Simulation summary

SevenNet-l3i5 (machine-learned potential) run on hexagonal Ga2S3, Au atom occupying a Ga lattice site (site 1 of 2), site fraction 1/12 finished: substitution energy E_sub = 2.7 eV